According to r2SCAN with semicore states, the 24 Ga atoms in low-density a-InGaZnO4 model with ρ = 5.24 g·cm⁻³ (pristine, quenched model 6) (remark: such values missed their lab check; a learned potential made the glass) has an avg. ⁷¹Ga QCC magnitude (C_Q, all sites) of 17.0 MHz, a ⁷¹Ga QCC C_Q (mean magnitude over the 21 atoms with oxygen coordination number 4) of 17.6 MHz and a ⁷¹Ga QCC C_Q (mean magnitude over the 3 atoms with oxygen coordination number 5) of 12.9 MHz.